Ti2AlN (P6_3/mmc, No. 194); vdW-DF3-opt2; second-order elastic constant C33: 293 GPa; second-order elastic constant C44: 130 GPa; second-order elastic constant C66: 124 GPa